At the r2SCAN level, HgLi₂MgP₂ (I4̄2d, No. 122) shows a modulus of rigidity of 41 GPa and an elastic modulus of 99 GPa.